| crystal | space group | case | theory | remark | electron affinity [eV] | lab value |
|---|---|---|---|---|---|---|
| (010)-oriented Ga2SSeTe surface | Cm | 7.8-Å-thick slab | GGA-PBEsol | - | 3.97 | - |
| SbAsTe3 | C2/m | sheet, 2 layers | r²SCAN+D3(BJ) | - | 4.28 | - |
| (001)-oriented NiV2O6 surface | C2/c | 5.3-Å-thick slab | r²SCAN | - | 6.42 | - |
| (11-20)-oriented YTlSeTe surface | P-6m2 | 6.3-Å-thick slab | mBEEF | - | 2.97 | - |
| Hf2Zr3Se10 | C2/m | freestanding sheet, 2 layers thick | HSE06+D3 | - | 5.00 | - |
| (100)-oriented CsAlTe2 surface | I4/mcm | 13.5-Å-thick slab | r²SCAN | - | 2.83 | - |
| (100)-oriented Be3ZnO4 surface | I-42m | 8.0-Å-thick slab | HSE06 | - | 5.65 | - |
| ZnSnO3 | Pnc2 | (010) surface, 15.6 Å film | HSE06 | - | 4.31 | - |
| (001)-oriented Rb4OBr2 surface | I4/mmm | 8.5-Å-thick slab | r²SCAN | - | 1.04 | - |
| (101)-oriented K2MnCl4Br2 surface | I4/mmm | 5.7-Å-thick slab | r²SCAN+rVV10 | - | 5.57 | - |
| (11-20)-oriented MgCd2ZnS4 surface | R3m | 4.0-Å-thick slab | HISS | - | 3.35 | - |
| (100)-oriented GeSi2 surface | I4_1/amd | H-terminated 7.8 Å slab | HSE06 | - | 3.17 | - |
| (010)-oriented Sn2Te5 surface | C2/m | 10.7-Å-thick slab | r²SCAN | - | 4.16 | - |
| CaAl2Se4 | I422 | (100) surface, 14.9 Å film | HSE06 | - | 3.10 | - |
| (100)-oriented InP surface | P4_2/mnm | 17.9-Å-thick slab | r²SCAN+D3(BJ)-ATM | - | 4.06 | InP (F-43m): electron affinity = 4.3 eV ((100) face, cleaned and annealed surface, UV photoemission) |
| NaAlSe2 | I4/mcm | (100) surface, 15.1 Å film | optB86b-vdW | - | 3.90 | - |
| (010)-oriented CuInS2 surface | Pna2_1 | 7.7-Å-thick slab | HISS | - | 3.94 | CuInS2 (chalcopyrite, I-42d): electron affinity = 4.04 eV |
| (11-20)-oriented Cd4ZnS4Se surface | R3m | 4.1-Å-thick slab | HSE06 | - | 3.46 | - |
| (010)-oriented ScGaN2 surface | Cm | 6.7-Å-thick slab | HISS | - | 1.95 | - |
| SnTeS4 | C2/m | freestanding sheet, 1-layer slab | r²SCAN+D3(BJ)-ATM+SOC | - | 5.07 | - |
| (010)-oriented Sc2Se3 surface | P2_1/m | 3.8-Å-thick slab | HSE06 | - | 3.88 | - |
| BiAsSe | Pnma | (110) surface, 3.5 Å film | HSE06 | - | 4.53 | - |
| (101)-oriented BaMg2Bi2 surface | I4/mmm | 4.4-Å-thick slab | AM05 | - | 2.51 | - |
| Bi2Sb4Se4Te5 | Cm | freestanding sheet, 2 layers thick | r²SCAN | doubtful | 4.49 | - |